Simulation summary

Formula & Symmetry & Case & Functional & Result \\
\hline
Lu3HfPd4 & Cm & +1.6% uniaxial strain along [001] & r2SCAN & longest distance from Lu to its first shell of neighbours 3.001 Å; mean transverse strain -0.622 % \\
Al4 As1 N1 P2 & Cm & in the Ga4NP2As lattice & TPSSh & calculated band gap 0.92 eV \\
Cl5 Cs2 Ge1 I1 & I4mm & - & r2SCAN & lowest optical phonon at the zone centre (negative if imaginary) 38.95 cm⁻¹; mean electronic relative permittivity 3.046; long-wavelength refractive index (mean over directions) 1.745 \\
Ga4 Hf1 Sb4 Ti3 & I4mm & - & HSE06 & calculated band gap 0.00 eV \\
S3 Te1 Zr2 & Pm & - & r2SCAN+D3(BJ) & lowest optical phonon at the zone centre (negative if imaginary) 71.90 cm⁻¹ \\
Au1 Ta2 Zn1 & Cmm2 & - & rSCAN & formation energy -0.08 eV/atom \\
F4 Pb1 & I4/mmm & biaxially strained by +0.5% in the (001) plane & rev-vdW-DF2 & lowest optical phonon at the zone centre (negative if imaginary) 108.4 cm⁻¹ \\
LiLa2AuO2Te2 & P-4m2 & - & MS-B86bl & calculated band gap 1.36 eV \\